Computed values

| formula | space group | functional | second-order elastic constant C<sub>44</sub> [GPa] | VRH Poisson's ratio | speed of sound (longitudinal, polycrystalline) [km s⁻¹] | S-wave velocity of the polycrystalline material [km s⁻¹] | Θ<sub>D</sub> (elastic) [K] |
|---|---|---|---|---|---|---|---|
| ScCu2AlO4 | P312 | SevenNet-0 (machine-learned potential) | 26.57 | 0.329 | 6.657 | 3.358 | 494.8 |